Calculated properties

According to r2SCAN+D3(BJ), a 2D form of TaMoReS<sub>6</sub> in Cm, #8 (2L) has a cleavage energy E<sub>cl</sub> of 0.46 J m⁻².
At the r2SCAN+rVV10 level, a 2D form of Pt<sub>2</sub>Se<sub>3</sub>Te in C2/m, #12 (1L) shows a cleavage energy E<sub>cl</sub> of 0.36 J m⁻².
According to r2SCAN+D3(BJ), a 2D form of ZrSHCl in R3m, #160 (1L) has a cleavage energy E<sub>cl</sub> of 0.36 J m⁻².
At the rVV10 level, a 2D form of 1T-CoSe<sub>2</sub> (2L) shows a cleavage energy E<sub>cl</sub> of 0.79 J m⁻².